MS1 run on Al3GaAu4 in P4/mmm finished: E_f = -0.34 eV/atom
r2SCAN run on Pb2ZnBeAs4 in I-4 finished: E_f = -0.12 eV/atom